Simulation summary

formula; system; functional; remark; initial-state chemical shift of the O 1s binding energy from its mean in the defect-free film [eV]; O 1s binding energy shift without final-state effects, relative to the same atom in the absence of the defect [eV]
a-InGaZnO₄ (cooling rate 270 K/ps); "O atom (bonded to 1 In, 1 Ga and 2 Zn; 3.81 Å from the defect) at interstitial H (charge -1; as a hydroxyl; nearest metals Zn at 2.6 Å, Zn at 2.7 Å, Zn at 2.8 Å, In at 2.9 Å and In at 3.3 Å)"; r²SCAN; "not checked against measurements; a learned potential made the glass; metals trap two of the electrons, and in HSE06 such forms are almost never as stable as charge +1; includes a lasting rearrangement of the glass; without the cell's charged background, about 0.2 eV higher per unit of positive charge; with the core hole its sign may differ"; 0.62; -0.23